{"formula": "FeN4", "sg": "P-1", "case": "(110) surface, 5.3 Å film", "xc": "HSE06", "remark": "doubtful", "calculated VBM–CBM gap [eV]": 0.6}
{"formula": "Ga2AlB2P5", "sg": "Cm, no. 8", "xc": "PET-OMAD-S+D3(BJ) (machine-learned potential)", "θ_D from the mean sound velocity [K]": 565.7}
{"formula": "Föppl-structure LiO", "case": "Mg atom occupying a Li lattice site (site 2 of 2), 1 in 16", "xc": "PBEsol", "net magnetic moment of the simulation cell (spin only) [Bohr magnetons]": 1, "maximum atom-resolved spin moment [Bohr magnetons]": 0.140}
{"formula": "Mn2Ge", "sg": "P-62m, no. 189", "xc": "PBEsol", "magnetization M [Bohr magnetons per atom]": 1.8}